DFT-r2SCAN predicts that Zn4PSeSBr(103) [I-4] has a surface energy σ of 0.53 J/m2.

DFT-r2SCAN gives Pd4AgHg3(100) [P4/mmm] a surface energy σ of 1.17 J/m2.

DFT-r2SCAN predicts that Ag3PSe4(120) [Pmn21] (remark: perhaps lowered by a distortion) has a surface energy σ of 0.19 J/m2.

DFT-r2SCAN predicts that Th2Tc3CoSi4(021) [Ccce] (spin polarisation off) has a surface energy σ of 1.78 J/m2.

DFT-r2SCAN predicts that the (021) surface of orthorhombic CaVO3 [Pnma] (remark: perhaps lowered by a distortion) has a surface energy σ of 1.07 J/m2.

DFT-r2SCAN predicts that MgNi2Si2(103) [I4/mmm] (spin polarisation off) has a surface energy σ of 1.26 J/m2.

DFT-r2SCAN gives Zr6Zn7Al13(001) [Cmmm] a surface energy σ of 1.71 J/m2.

DFT-r2SCAN gives the (013) surface of K2SnS3 [Pnma] a surface energy σ of 0.29 J/m2.

DFT-r2SCAN predicts that the (100) surface of Pb2AlNbO6 [Fm-3m] has a surface energy σ of 0.84 J/m2.

DFT-PBEsol gives Ni2CuZn2Si(110) [P4/mmm] (spin polarisation off) a surface energy σ of 1.48 J/m2.

r²SCAN+rVV10 predicts that Cs3SbO(112) [P-4m2] has a surface energy σ of 0.27 J/m2.

r²SCAN+rVV10 gives WCoP(210) [Pnma] (spin polarisation off) a surface energy σ of 2.38 J/m2.